crystal & case & theory & remark & result \\
\hline
a-In–Ga–Zn–O with cation ratio In:Ga:Zn = 1:2:1 & O atom (bonded to 2 In, 1 Ga and 1 Zn; 2.68 Å from the defect) at an O vacancy (charge 0; the missing O was bonded to 2 In and 1 Ga; nearest metals Zn at 1.5 Å, Ga at 1.8 Å, In at 2.2 Å, In at 2.4 Å and In at 3.7 Å) & LAK on r²SCAN geometries & such values missed their lab check; a learned potential made the glass; the sign means little, as η is near 1 & C_Q (e²qQ/h) of ¹⁷O -3.82 MHz \\
RuCp2 adsorbed on Si(111), with one OH on each top Si atom & molecular adsorption, coverage 0.87 nm⁻² & r²SCAN+rVV10 & an idealized termination; some Bader basins are ill defined & q_ads (Bader, net) 0.06 e \\